## α-cristobalite SiO2(101) with a single-silanol density of 4.9 nm⁻², band of the C-H stretch of CH bonded to two C and Hf (5 modes per cell) at the reacting site before the step O-Hf(C5H5)(NMe2)2* → O-HfH(C5H5)(NMe2)* + MeN=CH2 (earlier: HfCp(NMe2)3 binds at O-H and loses NMe2 as HNMe2), in-plane cell area of 1.6 nm²
r2SCAN+rVV10 results
remark: such values missed their lab check in r2SCAN+rVV10
harmonic wavenumber of the band's lowest mode: 3202 cm-1
harmonic wavenumber of the band's highest mode: 3233 cm-1

## Si(001)-(2×1):H surface, band of the bend of SiH bonded to three Si (4 modes per cell) at the reacting site before the step BH3(g) + H* → BH2* + H2(g) (at a surface Si atom), in-plane cell area of 2.4 nm²
r2SCAN+rVV10 results
harmonic wavenumber of the band's lowest mode: 599 cm-1
harmonic wavenumber of the band's highest mode: 633 cm-1